Simulation summary

crystal & case & theory & remark & Cl-Cl distance at the transition state (a bond that the reaction breaks) [Å] & lower bound on the transition state's imaginary frequency [cm-1] \\
\hline
Si0.5Ge0.5(100)-(2×1) surface, each dimer atom capped by one Cl & etch step Cl2(g) → Cl (held as an anion, near the surface but with no covalent bond to it) + Cl (on its neighbour Si and a further Ge), with the surface's Si-Ge parted (the first reaction of Cl2 near the Si-Si back bond of (*Ge)(*Si)SiCl2; once the site has reacted with 1 Cl2), 1.22 nm² cell & r²SCAN+rVV10 & includes the strain of a crowded layer; one random arrangement of the alloy & 2.13 & 73 \\